First-principles data

With r²SCAN-D4//ωB97X-D3(BJ), we obtain for the gas-phase ligand exchange MoH2Cp2 + AlH3 → MoH3Cp + AlH2Cp (remark: not checked against measurements) a relative enthalpy ΔH of the singlet TS in step 2 of 2 at 298 K (separated reactants as zero) of 3.4 kJ/mol.
Calculations on the vapor-phase conversion of BCl3 and AlH3 into BHCl2 and AlH2Cl by exchange of ligands with ωB97M-V//ωB97X-D3(BJ) (remark: not checked against measurements) yield a relative enthalpy ΔH of the singlet TS in step 2 of 2 at 298 K (separated reactants as zero) of -97.3 kJ/mol.
With r²SCAN-D4//ωB97X-D3(BJ), we obtain for the vapor-phase conversion of Rh(CH2CHCH2)(CO)2 and BH3 into RhH(CO)2 and BH2CH2CHCH2 by exchange of ligands (remark: not checked against measurements) a relative enthalpy ΔH of the singlet TS in step 2 of 2 at 298 K (separated reactants as zero) of -30.5 kJ/mol.
Calculations on the vapor-phase conversion of BCl3 and BH3 into BHCl2 and BH2Cl by exchange of ligands with PBE0-D3(BJ)//ωB97X-D3(BJ) (remark: not checked against measurements) yield a relative enthalpy ΔH of the singlet TS in step 1 of 2 at 298 K (separated reactants as zero) of -16.6 kJ/mol.
Calculations on Mo(CO)5 + SiH4 → MoH(SiH3)(CO)5 (gas phase, oxidative addition) with ωB97M-V//ωB97X-D3(BJ) (remark: this method missed its lab check on activation energies; a far lower saddle may exist) yield a relative enthalpy ΔH of the singlet TS in step 2 of 2 at 298 K (separated reactants as zero) of 14.0 kJ/mol.
With PW6B95-D3(BJ)//ωB97X-D3(BJ), we obtain for the gas-phase ligand exchange WH2Cp2 + AlH3 → WH3Cp + AlH2Cp (remark: not checked against measurements; one step's saddle wasn't found in DFT; strong spin-orbit coupling is left out) a relative enthalpy ΔH of the singlet TS in step 1 of 2 at 298 K (separated reactants as zero) of 58.2 kJ/mol.
Calculations on the gas-phase conversion of IrF6 to IrF5I via protonolysis by HI with release of HF with CCSD(T)//ωB97X-D3(BJ) (remark: the same calculation in ωB97M-V missed its lab check on activation energies; strong spin-orbit coupling is left out; its basis overbinds saddles with such heavy atoms, so the barrier is probably too low) yield a transition-state enthalpy at 298 K (relative to the separated reactants, quartet path, step 1 of 2) of 25.1 kJ/mol.
Calculations on the gas-phase reaction Zr(N(CH3)2)4 + cyclo[NHSiH2NHSiH2] → Zr(NHSiH2NHSiH2N(CH3)2)(N(CH3)2)3 (second reactant: a molecular model of a silazane ring of two Si; surface modeled: silicon nitride) with PBE0-D3(BJ)//ωB97X-D3(BJ) (remark: not checked against measurements; a structure keeps a stray imaginary mode) yield a relative enthalpy ΔH of the singlet TS in step 2 of 2 at 298 K (separated reactants as zero) of -75.5 kJ/mol.
With ωB97M-V//ωB97X-D3(BJ), we obtain for the vapor-phase conversion of TaF5 and Al(CH3)3 into Ta(CH3)F4 and Al(CH3)2F by exchange of ligands (remark: not checked against measurements) a relative enthalpy ΔH of the singlet TS in step 2 of 2 at 298 K (separated reactants as zero) of -83.4 kJ/mol.
With ωB97M-V//ωB97X-D3(BJ), we obtain for the gas-phase oxygen transfer Ir(acac)(CO)2 + N2O → IrO(acac)(CO)2 + N2 (acac: acetylacetonate) (remark: this method missed its lab check on activation energies) a relative enthalpy ΔH of the singlet TS in step 2 of 2 at 298 K (separated reactants as zero) of 178.6 kJ/mol.
With PW6B95-D3(BJ)//ωB97X-D3(BJ), we obtain for the gas-phase silylation RhCl3 + SiH4 → Rh(SiH3)Cl2 + HCl (remark: not checked against measurements; DFT didn't confirm the whole path; a ground state's spin is unsure; part of the path wasn't followed, so the barrier may be higher) a transition-state enthalpy at 298 K (relative to the separated reactants, triplet path) of -43.2 kJ/mol.
Calculations on the gas-phase oxidative addition Ru(cod)(CO)2 + H2 → RuH2(cod)(CO)2 (cod: 1,5-cyclooctadiene) with r²SCAN-D4//ωB97X-D3(BJ) (remark: the same calculation in ωB97M-V missed its lab check on activation energies) yield a relative enthalpy ΔH of the singlet TS in step 2 of 2 at 298 K (separated reactants as zero) of -49.5 kJ/mol.
Calculations on the homogeneous gas reaction MoO2F2 + HCHO → Mo(HCOO)(OH)F2 (addition route) with PW6B95-D3(BJ)//ωB97X-D3(BJ) (remark: not checked against measurements) yield a relative enthalpy ΔH of the singlet TS in step 1 of 2 at 298 K (separated reactants as zero) of 41.3 kJ/mol.
With PW6B95-D3(BJ)//ωB97X-D3(BJ), we obtain for the vapor-phase conversion of WF6 and TiCl4 into WClF5 and TiCl3F by exchange of ligands (remark: not checked against measurements) a relative enthalpy ΔH of the singlet TS in step 2 of 2 at 298 K (separated reactants as zero) of 51.3 kJ/mol.
Calculations on the vapor-phase conversion of WF6 and Al(CH3)2Cl into WClF5 and Al(CH3)2F by exchange of ligands with ωB97M-V//ωB97X-D3(BJ) (remark: not checked against measurements) yield a relative enthalpy ΔH of the singlet TS in step 1 of 2 at 298 K (separated reactants as zero) of -0.1 kJ/mol.
With ωB97M-V//ωB97X-D3(BJ), we obtain for the vapor-phase conversion of RuF5 and AlH3 into RuHF4 and AlH2F by exchange of ligands (remark: not checked against measurements; part of the path wasn't followed, so the barrier may be higher) a transition-state enthalpy at 298 K (relative to the separated reactants, quartet path) of -33.1 kJ/mol.
Calculations on the vapor-phase conversion of BF3 and BCl3 into BClF2 and BCl2F by exchange of ligands with ωB97M-V//ωB97X-D3(BJ) (remark: not checked against measurements) yield a relative enthalpy ΔH of the singlet TS in step 1 of 2 at 298 K (separated reactants as zero) of 53.6 kJ/mol.
Calculations on the homogeneous gas reaction WO2Cl2 + HCHO → W(HCOO)(OH)Cl2 (addition route) with ωB97M-V//ωB97X-D3(BJ) (remark: not checked against measurements; strong spin-orbit coupling is left out) yield a relative enthalpy ΔH of the singlet TS in step 1 of 2 at 298 K (separated reactants as zero) of 39.2 kJ/mol.
With ωB97M-V//ωB97X-D3(BJ), we obtain for the gas-phase oxidative addition RhCp + CH4 → RhH(CH3)Cp (remark: this method missed its lab check on activation energies) a relative enthalpy ΔH of the singlet TS in step 2 of 2 at 298 K (separated reactants as zero) of 13.1 kJ/mol.
With r²SCAN-D4//ωB97X-D3(BJ), we obtain for Ru(CH2CHCH2)2 + H2 → RuH2(CH2CHCH2)2 (gas phase, oxidative addition) (remark: the same calculation in ωB97M-V missed its lab check on activation energies) a relative enthalpy ΔH of the singlet TS in step 2 of 2 at 298 K (separated reactants as zero) of -77.4 kJ/mol.
Calculations on the ligand-exchange reaction Ir(acac)(CO)2 + BCl3 → IrCl(CO)2 + BCl2OC(CH3)(CHC(CH3)(O)) in the gas phase (acac: acetylacetonate) with ωB97M-V//ωB97X-D3(BJ) (remark: not checked against measurements) yield a relative enthalpy ΔH of the singlet TS in step 1 of 2 at 298 K (separated reactants as zero) of -12.1 kJ/mol.
Calculations on the gas-phase reaction between RhH(CO)4 and SiH2 yielding the insertion product Rh(SiH3)(CO)4 with CCSD(T)//ωB97X-D3(BJ) (remark: the same calculation in ωB97M-V missed its lab check on activation energies; a lower saddle may exist; its basis overbinds saddles with such heavy atoms, so the barrier is probably too low) yield a relative enthalpy ΔH of the singlet TS in step 2 of 2 at 298 K (separated reactants as zero) of -59.4 kJ/mol.
Calculations on the gas-phase addition WO2Cl2 + BH3 → WH(O)(BH2O)Cl2 with ωB97M-V//ωB97X-D3(BJ) (remark: not checked against measurements) yield a relative enthalpy ΔH of the singlet TS in step 2 of 2 at 298 K (separated reactants as zero) of -77.8 kJ/mol.
Calculations on Co(CH2CHCH2)(CO)2 + SiH4 → CoH(CH2CHCH2)(SiH3)(CO)2 (gas phase, oxidative addition) with CCSD(T)//ωB97X-D3(BJ) (remark: the same calculation in ωB97M-V missed its lab check on activation energies; a large T1 diagnostic; part of the path wasn't followed, so the barrier may be higher; its basis overbinds saddles with such heavy atoms, so the barrier is probably too low) yield a Δ‡H at 298 K referenced to the separated reactants (singlet reaction path) of -29.5 kJ/mol.
Calculations on the gas-phase silylation reaction IrCl3 + SiH4 → Ir(SiH3)Cl2 + HCl with ωB97M-V//ωB97X-D3(BJ) (remark: not checked against measurements; strong spin-orbit coupling is left out) yield a relative enthalpy of the triplet transition state for step 1 of 2 at 298 K (separated reactants = 0) of -86.0 kJ/mol.
Calculations on the gas-phase ligand exchange Ir(C2H4)2Cp + AlH3 → IrH(C2H4)2 + AlH2Cp with PW6B95-D3(BJ)//ωB97X-D3(BJ) (remark: not checked against measurements; one step's saddle wasn't found in DFT) yield a relative enthalpy ΔH of the singlet TS in step 1 of 2 at 298 K (separated reactants as zero) of 25.6 kJ/mol.
With CCSD(T)//ωB97X-D3(BJ), we obtain for the vapor-phase conversion of TaI5 and AlH3 into TaHI4 and AlH2I by exchange of ligands (remark: not checked against measurements; its basis overbinds saddles with such heavy atoms, so the barrier is probably too low) a relative enthalpy ΔH of the singlet TS in step 2 of 2 at 298 K (separated reactants as zero) of -104.4 kJ/mol.
With ωB97M-V//ωB97X-D3(BJ), we obtain for the gas-phase ligand exchange TiBr4 + Al(C2H5)3 → Ti(C2H5)Br3 + Al(C2H5)2Br (remark: not checked against measurements) a relative enthalpy ΔH of the singlet TS in step 2 of 2 at 298 K (separated reactants as zero) of -30.0 kJ/mol.
Calculations on the gas-phase silylation Ir(acac)(CO)2 + SiH4 → Ir(SiH3)(CO)2 + Hacac (Hacac: acetylacetone (enol), acac: acetylacetonate) with PW6B95-D3(BJ)//ωB97X-D3(BJ) (remark: not checked against measurements) yield a relative enthalpy ΔH of the singlet TS in step 1 of 2 at 298 K (separated reactants as zero) of 62.6 kJ/mol.
Calculations on the gas-phase ligand exchange SiCl4 + AlH3 → SiHCl3 + AlH2Cl with ωB97M-V//ωB97X-D3(BJ) (remark: not checked against measurements) yield a relative enthalpy ΔH of the singlet TS in step 2 of 2 at 298 K (separated reactants as zero) of 9.5 kJ/mol.
With PBE0-D3(BJ)//ωB97X-D3(BJ), we obtain for the gas-phase ligand exchange BCl3 + AlH(CH3)2 → BHCl2 + Al(CH3)2Cl (remark: not checked against measurements) a relative enthalpy ΔH of the singlet TS in step 2 of 2 at 298 K (separated reactants as zero) of -114.5 kJ/mol.
Calculations on the gas-phase ligand exchange Nb((CH3)3CN)(N(CH3)2)3 + BH3 → NbH((CH3)3CN)(N(CH3)2)2 + BH2N(CH3)2 with ωB97M-V//ωB97X-D3(BJ) (remark: not checked against measurements) yield a relative enthalpy ΔH of the singlet TS in step 2 of 2 at 298 K (separated reactants as zero) of -89.6 kJ/mol.